Task: estimate the PET-MAD-S 1.6 (machine-learned potential) result for Cd2BN2Cl (space group C2/c).
Answer: polycrystalline shear modulus in the Voigt-Reuss-Hill approximation 16.95 GPa, Hill Young's modulus EH 46.66 GPa, isotropic Poisson ratio (VRH) 0.376, polycrystalline P-wave velocity 4.256 km/s, transverse elastic wave velocity in the polycrystal 1.897 km/s and ΘD (elastic) 245.1 K